DFT results

Compound & Symmetry & Functional & Atomic volume [Å3/atom] \\
\hline
monoclinic Y3LuW4N12 & C2, No. 5 & SevenNet-l3i5 (machine-learned potential) & 15.7 \\
orthorhombic VNiGe & Pnma, No. 62 & DFT (PBEsol) & 12.6 \\
orthorhombic CaMgV4O10 & Amm2, No. 38 & DFT (PBEsol) & 13.3 \\
orthorhombic LiVF4 & Cmmm, No. 65 & r2SCAN meta-GGA & 10.7 \\
Ti4MoAl3 & I4/mmm & HSE06 hybrid DFT & 15.8 \\
Ti4GeN2O & Amm2 & DFT (PBEsol) & 11.0 \\
Mg3VRh4 & R-3m & r2SCAN meta-GGA & 14.3 \\
monoclinic ZrSnS2Se2 & Cm, No. 8 & r2SCAN+D3(BJ) & 24.7 \\